Simulation summary

DFT-PBEsol run on Ti2MoCr in Fm-3m, cubic (remark: not the ground state) finished: K0 = 148 GPa
r2SCAN+rVV10 run on antiperovskite Sr3PbO in Pm-3m, +1% biaxial strain in the (110) plane finished: strain energy per atom = 1.871 meV/atom, half-trace of the in-plane stress tensor (compression negative) = 1.099 GPa